Computed values

Compound & Symmetry & Functional & Remark & HfO2–TiO2 mixing energy (P42/nmc endmembers as reference) [meV/atom] \\
\hline
Hf3TiO8 & I-42m & optB88-vdW & doubtful: the cell and its end members may not have kept one structure & -27.79 \\